First-principles data

Calculations on a slab model of the orthorhombic Pca21 Hf0.5Zr0.5O2 (010) surface (free-standing, 6 cation layers) (-1.5% in-plane biaxial strain, no adsorbates, polar axis along [001], Hf and Zr on alternating planes) with HSE06 on r2SCAN+rVV10 geometries (remark: this method missed its lab check; the k-mesh can miss a band edge) yield an ionization energy from the bulk VBM averaged over both surfaces of 8.35 eV.
Calculations on the reaction [CHO2]* + Hf(NMe2)4 → NMe2* + [CHO2]Hf(NMe2)3* (Hf(NMe2)4 = tetrakis(dimethylamido)hafnium) at a full inhibitor layer of HCOOH (bound by HCOOH → CHO2* + ½ H2; 7.4 per nm²) on bare W(110) (1.48 nm² cell, gas at 10 Pa) with transition-state theory on rev-vdW-DF2//r2SCAN+rVV10 (remark: not checked against measurements; from a constrained structure, not a true saddle; with estimated vibrations) yield a log10 of the first-order rate constant for reaction of the adsorbed species, in s⁻¹, at 250 °C of -37.7.
With r2SCAN+rVV10, we obtain for the reaction Hf* + 4 F* + Al(CH3)3(g) → HfF3(CH3)(g) + AlF(CH3)2(g) at the added Hf atom (originally bonded to 6 F) on HfF4(100) with one added HfF4 unit (1.52 nm² cell) (remark: this method missed its lab check on which materials etch) a net reaction energy per atom removed of 2.22 eV.
With PBEsol on r2SCAN+rVV10 geometries, we obtain for a free-standing (111) film of 5 cation layers cut from non-polar orthorhombic (Pbcn) HfO2 (indexed on a 4.9 × 5.7 × 5.2 Å cell, in-plane lattice relaxed, with areas as cut, bare) (remark: not checked against measurements) a polymorph energy of the bulk from which the slab was cut, measured from the monoclinic (P21/c) bulk of 133.1 meV per cation.
With r2SCAN, we obtain for Ta at the (10-12)[1-210] symmetric tilt grain boundary in hcp Ru (solute coverage 1.46 atoms/nm²) (remark: this method missed its lab check) a segregation energy at the most stable site, relative to the most stable site in bulk Ru (negative = bound) of -0.51 eV.
Calculations on an O atom (neighbours Zn at 1.96 Å (which has 4 O), Zn at 2.01 Å (4 O), Zn at 2.12 Å (5 O), In at 2.21 Å (6 O); H at 2.19 Å; 2.19 Å from the defect) at interstitial H (charge 0; as H on metal; nearest metals Zn at 1.9 Å, Zn at 2.2 Å, Zn at 2.7 Å, Zn at 2.7 Å and Zn at 2.9 Å) in amorphous In-Zn oxide (In:Zn = 1:3) with r2SCAN (remark: a learned potential made the glass; this form is never the stable one in HSE06) yield a s-projected atomic spin population (PAW sphere) of 0.007 electrons and a p-electron spin moment of the atom within its PAW sphere of 0.132 electrons.
Calculations on the gas-phase ion-pair formation e⁻ + IrMe2 → IrMe⁺ + CH3⁻ + e⁻ with ωB97M-V//ωB97X-D3(BJ) (remark: not checked against measurements) yield a 0 K thermochemical limit for the reaction of 10.85 eV.
With r2SCAN + Kubo-Greenwood on PBEsol geometries, we obtain for P randomly substituted for Si in orthorhombic titanium silicide TiSi2 [Fddd, orthorhombic] (4% of Si sites, equivalent to 2.9 per 100 total lattice sites, no thermal vibrations, isotropic average) (remark: not checked against measurements; the extrapolation to zero broadening is over 20% unsure; may be somewhat high, as the method gives the perfect crystal a resistivity too) an electrical resistivity in the T → 0 limit of 5.1 μΩ·cm and a residual resistivity per unit defect concentration of 1.8 μΩ cm per % of sites.
With a collision-limit estimate on r2SCAN-D4//PBE0-D3(BJ), we obtain for the gas-phase reaction [InCl2(OAc)]2 → 2 InCl2(OAc) (remark: not checked against measurements) a log10 of an upper bound on the high-pressure rate constant in s⁻¹ at 200 °C of 8.1, a log10 of an upper bound on the high-pressure rate constant in s⁻¹ at 300 °C of 10.0 and a log10 of an upper bound on the high-pressure rate constant in s⁻¹ at 400 °C of 11.4.
With r2SCAN, we obtain for an O atom (neighbours Ga at 1.87 Å (which has 4 O), Ga at 1.88 Å (4 O), Zn at 2.07 Å (4 O); 3.44 Å from the defect) at interstitial H (charge -1; as H on metal; nearest metals Zn at 1.6 Å, Ga at 2.4 Å, Zn at 2.8 Å, Zn at 2.9 Å and Zn at 3.0 Å) in amorphous In-Ga-Zn-O (In:Ga:Zn = 1:3:6) (remark: not checked against measurements; a learned potential made the glass; usually not the lowest form at this charge; without the cell's charged background, about 0.2 eV higher per unit of positive charge; with the core hole its sign may differ) an O 1s XPS binding energy shift (initial-state approximation) referenced to the mean of all O sites in the defect-free film of 0.30 eV and an initial-state O 1s core-level binding energy shift relative to the same atom in the defect-free structure of -0.19 eV.
Calculations on the reaction N-H* + SiMe2(NMe2)2 → N-SiMe2(NMe2)* + HNMe2 (SiMe2(NMe2)2 = bis(dimethylamino)dimethylsilane) on AlN(0001) surface terminated by NH2 on three quarters of the top Al and by NH3 on the remaining quarter (1.00 nm² periodic slab model) with ωB97M-V//r2SCAN+rVV10 (remark: not checked against measurements; includes a surface proton's move; the polar slab has an unscreened field) yield a ΔE, separated reactants → adsorbed products of 0.27 eV, a reaction energy to the fully separated products, referenced to the separated reactants of 0.80 eV and an E_des of the gaseous product of 0.53 eV.
Calculations on gaseous Mn(CO)3 (name: tricarbonylmanganese) with ωB97M-V without VV10//ωB97X-D3(BJ) (remark: not checked against measurements) yield an isotropic static electronic polarizability of 13.9 Å3.